1. HfBr<sub>4</sub> on dehydrated amorphous SiO<sub>2</sub> with strained, exposed Si and 1.4 free OH/nm², coverage 0.69 per nm², reacted: split into HfBr3 (on O and Si) and Br (on Si), 1 Br-Hf bond opened: ωB97M-V//r²SCAN+rVV10 (remark: the same calculation in r2SCAN+rVV10 missed its lab check; one small patch, and a learned potential made the glass; the surface is metastable, as it has a lower form; other products may be lower) reactive chemisorption energy, gas-phase reference (negative = exothermic) -3.72 eV